DFT results

Calculations on Co5Pt7 (Cm, monoclinic) with r2SCAN meta-GGA yield a ⟨q_Bader⟩(Co) of 0.52 e and a ⟨q_Bader⟩(Pt) of -0.37 e. Calculations on Rh2Ir3 (I4/mmm, tetragonal) with r2SCAN meta-GGA yield an enthalpy of formation of 0.0 eV per atom. With r2SCAN shifted to the HSE06 gap, we obtain for Cu2CdSiSe2S2 (Fmm2) a computed energy difference ΔE (absorption onset minus band gap) of 0.07 eV, an absorption threshold for vertical transitions at α = 10 μm⁻¹ of 3.09 eV, an absorption coefficient at 589 nm from direct transitions of 2.4 per μm and an ideal solar cell efficiency for a 0.5 μm thick absorber with direct absorption only of 22.4 %. Calculations on SrCr2O4 (P21/m, monoclinic) with r2SCAN+U shifted to the HSE06 gap yield a static index of refraction (electronic only) of 2.03, an electronic contribution to the dielectric constant of 4.12, an index of refraction n for 589 nm light of 2.08, a static electronic birefringence of 0.053, a birefringence value (Δn) at λ = 589 nm of 0.061 and a V_d of 29.